First-principles data

Formula; Symmetry; Case; Method; Remark; Result
GeAsSe; -; sheet, +1% uniaxial strain in its plane, at right angles to a shortest lattice vector; HSE06@PBE; -; electron affinity 3.65 eV
Co3Sr2BaO6; No. 5; -; LAK; -; magnetic moment 0.75 μB per atom
ordered Na0.5Li0.5Ta0.5Nb0.5O3; No. 146; (10-10) biaxial strain, ε = -1%; mBJ; -; computed band gap 4.04 eV
AlGa2As3; No. 44; (001) biaxial strain, ε = +1.6%; DFT-PBEsol; -; lowest optical phonon at the zone centre (negative if imaginary) 75.82 cm⁻¹
ZrSiC2; No. 156; (0001) biaxial strain, ε = +2%; DFT-PBE; -; volume 13.8 Å³ per atom
ordered Ga0.5Al0.5BN2; No. 38; under uniaxial strain of +2% in the [100] direction, other dimensions fixed; DFT-PBEsol; -; "mean distance to the nearest neighbour 1.700 Å; shortest distance from Ga to its first shell of neighbours 1.890 Å; longest distance from Ga to its first shell of neighbours 1.902 Å"
Ta2HfC3; No. 164; -; DFT (LDA); doubtful: it includes the strain energy of another functional's geometry; formation energy -0.83 eV per atom
RuRhCo2; Cmmm; +0.8% biaxial strain in the (001) plane; DFT-PBEsol; -; "density of states within about 0.2 eV of the Fermi level 1.374 states/eV per atom; mean Fermi velocity 3.530 10⁵ m/s; spin polarisation near the Fermi level -0.71 %; largest spin moment on one atom 0.897 μB; energy relative to the unstrained cell 2.460 meV/atom; mean in-plane stress, positive in tension 4.295 GPa"
GeSi2N4; No. 160; under an applied pressure of 16 GPa; DFT-PBEsol; -; computed smallest direct gap 2.788 eV
Pb2HfZrO6; P4/mmm; -; DFT (LDA); doubtful; electron effective mass 0.26 electron masses
HfZr2NbO8; Cm; -; DFT (LDA); doubtful; density of states within about 0.4 eV of the Fermi level 0.282 states/eV per atom
wurtzite-derived orthorhombic SnZnN2; No. 33; -; PBE0@PBE; -; computed smallest direct gap 1.963 eV